DFT results

With DFT-HSE06, we obtain for a native Zr interstitial in monoclinic O$_{2}$Zr (charge +1, spin 1/2, about C1 symmetry, nucleus: Zr with 7 O at 2.05 to 2.28 Å, 5.32 Å from the atom with the most spin) (remark: hardly checked against measurements for such a metal; the orbital term is left out, and may be large; the isotropic part lacks core polarization) an axial ⁹¹Zr hyperfine coupling b (A∥ = a + 2b) of -0.49 MHz.